HSE06 on r²SCAN geometries run on amorphous indium-zinc oxide (1:5 In:Zn), Zn atom (bonded to 4 O at 1.96 to 2.19 Å), quenched sample no. 6, free of defects (remark: such values missed their lab check; a learned potential made the glass) finished: QCC C_Q for Zn-67 = -15.1 MHz
r2SCAN run on amorphous indium-zinc oxide (1:2 In:Zn), Zn atom (bonded to 4 O at 1.90 to 2.06 Å), quenched sample no. 4, free of defects (remark: such values missed their lab check; a learned potential made the glass) finished: QCC C_Q for Zn-67 = -18.3 MHz, quadrupole asymmetry parameter η = 0.12